According to r2SCAN+rVV10 shifted to the HSE06 gap, K2As (R-3m) has a computed absorption threshold measured from the band-gap energy of 0.15 eV, a photon energy at which the direct absorption coefficient reaches 10 μm⁻¹ of 2.17 eV, a direct-transition absorption coefficient α(589 nm) of 9.0 per μm and a theoretical maximum power conversion efficiency of a 0.5 μm thick solar cell from direct absorption of 14.6 %.

According to r2SCAN+U+rVV10, C2H20CuLi2N6O22P6 (#2) has a net magnetization of 0.02 Bohr magnetons per atom.

According to DFT-r2SCAN, HfTaNiP (#11) has a stiffness matrix element C46 of -10.7 GPa.

At the DFT-r2SCAN level, CuAuZn4 (#12) shows a DOS(EF) of 0.21 per eV per atom.